| formula | symmetry | system | expt. | theory | remark | result |
|---|---|---|---|---|---|---|
| tetragonal Pb | I4/mmm, #139 | - | Pb (Fm-3m): density 11.34 g/cm³ (at STP) | PBEsol | - | theoretical density 11.47 g/cm³; mean nearest-neighbour (NN) spacing 3.474 angstrom; unit cell dimension a 3.517 angstrom; unit-cell edge length c 4.853 angstrom; ⟨d⟩ from the Pb site to its 12 NNs 3.488 angstrom |
| rhombohedral Au₂Sb₂Sn | R-3m, #166 | (0001)-plane biaxial strain: -1.5% | - | r2SCAN | doubtful | strain energy 2.241 meV/atom |
| orthorhombic AlGeHf | Cmcm, #63 | (001)-plane biaxial strain: +1.5% | - | PET-OMat-S (machine-learned potential) | - | V/N 18 Å³ per atom |
| orthorhombic C₄GeSi₅ | Imm2, #44 | under uniaxial strain of -2% in the [100] direction | - | r2SCAN | - | electronic DOS in a window of about ±0.2 eV centered on the Fermi energy 0.087 states/eV per atom; strain energy 3.874 meV/atom; axial stress under uniaxial loading (tensile positive) -4.660 GPa |
| monoclinic AlInS₈W₂ | Cm, #8 | - | - | HSE12s | - | photon energy at which the absorption coefficient reaches 10 μm⁻¹ 1.427 eV; R(589 nm) 43.94 %; real part of the complex refractive index at 589 nm 4.064; k at 589 nm 1.831; real part of the complex refractive index at 193 nm 2.287; k at 193 nm 1.527 |
| stannite Cu₂GeHgS₄ | - | (100)-plane biaxial strain: +2% | unstrained Cu2GeHgS4 (high-temperature orthorhombic, Pmn21): band gap 1.6 eV | HSE12+SOC | - | calculated min. direct gap 1.559 eV; strain energy 3.945 meV/atom; average in-plane normal stress (+ tensile, − compressive) 1.557 GPa |
| trigonal Mn₂Pt₃Zn | P-3m1, #164 | - | - | r2SCAN | not the ground state | formation energy from the elements -0.6 eV atom⁻¹ |
| orthorhombic CaCuP | Amm2, #38 | - | - | HSE03 | - | V/N 19 Å³ per atom |
| rhombohedral FeNaO₂ | R-3m, #166 | with the lattice vectors of NaCoO₂ | unstrained FeNaO2 (β, Pna21): ordered moment 4.2 μB (for Fe, 290 K) | r2SCAN | - | largest atomic spin magnetic moment 4.096 μB |
| tetragonal CuMgRbTe₂ | I-4m2, #119 | under uniaxial strain of +1% in the [110] direction | - | OFR2 | - | calculated energy band gap 1.9 eV |
| monoclinic S₄Sn₃Te₄Zr | C2, #5 | - | - | r2SCAN | - | calculated energy band gap 0.0 eV |
| monoclinic Al₄NSb₃ | Cm, #8 | - | - | SevenNet-l3i5 (machine-learned potential) | - | V/N 26 Å³ per atom |